Y2Co3RhB4C2 (space group C222, orthorhombic)
functional: OFR2
remark: doubtful: it includes the strain energy of another functional's geometry
mixing enthalpy with respect to I4/mmm YRh2B2C and I4/mmm YCo2B2C: 5.085 meV per atom